Simulation summary

Nd₅AsSe₅ (space group C2/m)
functional: r²SCAN
density: 6.20 g/cm³
energy above competing phases: 2 meV/atom
states at Fermi level: 0.30 per eV per atom

(NH4)8(TeBr5Cl)(TeBr6)3 (space group P4mm)
functional: HSE06+D3
calculated band gap: 2.3 eV

Sr₂NiGe₃ (space group Fmmm)
functional: r²SCAN
shear modulus: 42 GPa
Young's modulus: 103 GPa

Hf2CoAl3 (space group P63/mmc), (11-22) surface
functional: r²SCAN
surface energy: 2.1 J/m2

(210) Cr₃Ir surface (space group Pm3̄n)
functional: r²SCAN
surface energy: 2.4 J/m2

Ba₇VO₂(O₂)₇ (space group Cm)
functional: PBE0
calculated least direct gap: 3.91 eV
density: 5.32 g/cm³
energy above competing phases: 231 meV/atom

PbGe₂₆Te₂₇ (space group Fm3̄m)
functional: HSEsol
calculated band gap: 0.4 eV

Mg₃Se₂S (space group P3̄m1)
functional: HSE06
calculated least direct gap: 3.64 eV
calculated band gap with spin-orbit coupling: 2.64 eV

Sc₃Te₂Se₂ (space group C2/m)
functional: r²SCAN
bulk modulus: 58 GPa

Ni₄Al (space group P4/mmm)
functional: r2SCAN+rVV10
volume: 11 Å³/atom

FeSb₃C₈N₈H₂₀F₂₄ (space group P1)
functional: HSE06+D3
volume: 11 Å³/atom

Ga₂Al₄O₉ (space group P3̄c1)
functional: r²SCAN
magnetic moment: 0.0 μB/atom

ZnSnSbP (space group Cc)
functional: r²SCAN
magnetic moment: 0.0 μB/atom

InB₃O₆ (space group C2)
functional: G0W0@r2SCAN, before the exciton
calculated band gap by G0W0, before the exciton: 6.73 eV

beta-GeSe2 (space group P21/c)
functional: HSE06+D3
volume: 28 Å³/atom

(101̄2) YHf₂N₃ surface (space group P3̄m1)
functional: RPBE
adsorption energy of H by RPBE: -0.42 eV
adsorption energy of N by RPBE: 0.73 eV
adsorption energy of H less that of N by RPBE: -1.144 eV

HoBiS3 (space group Pnma)
functional: r2SCAN+rVV10
bulk modulus: 52 GPa

SiAs4Se8 (space group F-43m)
functional: r2SCAN+rVV10
volume: 25 Å³/atom

BaTeO₄ (barium tellurate) (space group P2₁/c), (001) slab
functional: r²SCAN
ionization potential: 5.6 eV

CaCl2 (space group Pbca)
functional: r²SCAN
shear modulus: 18 GPa
Young's modulus: 46 GPa

Ag5Ga2 (space group C2/c)
functional: r2SCAN+rVV10
shear modulus: 25 GPa
Young's modulus: 70 GPa

La₅Ni₂Cu₅ (space group Cmcm)
functional: r²SCAN
formation energy: -0.2 eV/atom

ScMg₂Al (space group Pmmm)
functional: r²SCAN
density: 2.44 g/cm³
energy above competing phases: 39 meV/atom
cohesive energy: 2.96 eV/atom
states at Fermi level: 0.43 per eV per atom

(101̄1) Ta₄AlC₃ MAX phase surface
functional: r²SCAN
surface energy: 2.5 J/m2